Within PBE+D3(BJ), MoS2Se2Sn (P3m1) is found to have a formation energy from the elements of -0.40 eV per atom. Within r²SCAN, Ba2BiPbS6 (C2/m) is found to have an electronic DOS in a window of about ±0.2 eV centered on the Fermi energy of 0.390 states/eV per atom. Within SevenNet-l3i5 (machine-learned potential), In2N2S2Zr (P-6m2) (P = 2 GPa) is found to have a volume per atom of 17.7 Å^3/atom. Within PBE, CuNi (Cmmm) is found to have a unit-cell parameter a of 2.614 angstrom, a cell length b of 4.163 angstrom, a lattice parameter c of 4.179 angstrom, a mass density of 8.929 g/cm3, a mean nearest-neighbour (NN) spacing of 2.458 angstrom and a shortest Ni–neighbor distance in the first coordination shell of 2.458 angstrom.